Calculations on HfO4V [P21, no. 4] (ferromagnetic (010) planes stacked antiferromagnetically) with DFT-PBE yield a crystal density of 7.719 g cm⁻³ and a mean nearest-neighbour distance of 1.976 angstrom.
With DFT-PBEsol, we obtain for K2CdZnBi2 [P-6m2] a crystal density of 5.370 g cm⁻³, a mean nearest-neighbour distance of 3.107 angstrom, a lattice parameter along the a axis of 4.804 angstrom, a length of lattice vector c of 10.43 angstrom and a Bi-site bond length averaged over the 3 nearest neighbours of 2.774 angstrom.
Calculations on WPt [P4/mmm] with DFT-PBEsol yield a crystal density of 20.86 g cm⁻³, a mean nearest-neighbour distance of 2.709 angstrom, a lattice parameter along the a axis of 2.709 angstrom, a length of lattice vector c of 4.111 angstrom and a Pt-site bond length averaged over the 14 nearest neighbours of 2.927 angstrom.
With rVV10, we obtain for AlN [P-6m2, no. 187] a crystal density of 2.645 g cm⁻³, a mean nearest-neighbour distance of 1.817 angstrom, a lattice parameter along the a axis of 3.147 angstrom, a length of lattice vector c of 6.002 angstrom and an Al-site bond length averaged over the 3 nearest neighbours of 1.817 angstrom. When AlN (P63mc) is measured, the density is 3.23 g/cm³ (298 K).
Calculations on Al2Te3 [Cc, no. 9] with DFT-PBEsol yield a crystal density of 4.641 g cm⁻³, a mean nearest-neighbour distance of 2.597 angstrom, a lattice parameter along the a axis of 12.60 angstrom, a length of lattice vector b of 7.244 angstrom, a length of lattice vector c of 7.949 angstrom and an angle β between the conventional lattice vectors a and c of 120.5 degrees. As measured, Al2Te3 (hexagonal, P63mc) has a density of 4.5 g/cm³.
Calculations on CsCl-type TiZn with DFT-PBEsol yield a crystal density of 6.332 g cm⁻³, a mean nearest-neighbour distance of 2.682 angstrom, a lattice parameter along the a axis of 3.097 angstrom and a Ti-site bond length averaged over the 8 nearest neighbours of 2.682 angstrom. As measured, TiZn (Pm-3m) has a = 3.146 Å (B2 (CsCl type)).
With r2SCAN+D3(BJ), we obtain for H2O4S [P212121, no. 19] a crystal density of 2.346 g cm⁻³, a mean nearest-neighbour distance of 1.194 angstrom, a lattice parameter along the a axis of 4.366 angstrom, a length of lattice vector b of 7.798 angstrom, a length of lattice vector c of 8.157 angstrom and a S-site bond length averaged over the 4 nearest neighbours of 1.482 angstrom.
With DFT-PBEsol, we obtain for H4RbSc [I-4m2, no. 119] a crystal density of 2.376 g cm⁻³, a mean nearest-neighbour distance of 2.058 angstrom, a lattice parameter along the a axis of 7.893 angstrom, a length of lattice vector c of 3.017 angstrom and a Sc-site bond length averaged over the 4 nearest neighbours of 1.941 angstrom.